Simulation summary

Calculations on one hydrogen atom per cell adsorbed on CsCl-type RhAl(110) (surface unit cell of area 100 Å²) with r²SCAN yield an average Rh-H bonding distance, added atoms to substrate atoms of 1.83 Å. With r²SCAN, we obtain for fcc Rh(100) with a H coverage of 7.8 atoms/nm², randomly deposited and annealed (2 structures sampled and averaged, surface repeat unit of 116 Å²) an average Rh-H bonding distance, added atoms to substrate atoms of 1.94 Å.